First-principles data

When the etch step (*O)2Si(OH)2 + H2O(g) → (*O)Si(OH)3 + *OH (H2O breaking the Si-O back bond) on amorphous SiO2 with 4.1 OH per nm² (at a site where one Si atom starts bonded to O at 1.60, O at 1.63, O at 1.64, O at 1.64 Å, 1.45 nm² cell) is calculated with ωB97M-V//r²SCAN+rVV10 with a CCSD(T) cluster correction (remark: not checked against measurements; one patch of a glass that a learned potential made; one site of one small amorphous model; the surface is metastable, as it has a lower form), the adsorption energy before reaction (negative if bound) is -0.56 eV.
We ran r²SCAN+rVV10 on the reaction Si-H* + Hf(MeCp)2Me(OMe) → Si-Hf(MeCp)2(OMe)* + CH4 (ligand exchange on a hydrogen-ended surface) on Si(100)-(2×1), with one H on each dimer atom (1.18 nm² cell) (remark: not checked against measurements) and found that its adsorption energy before reaction (negative if bound) is -0.63 eV, its reaction energy from separated reactants to separated products is -1.05 eV, its E_rxn at the most stable site found (separated products vs. separated reactants) is -1.25 eV and its reaction energy to the adsorbed product state, referenced to the separated reactants, before desorption is -0.59 eV.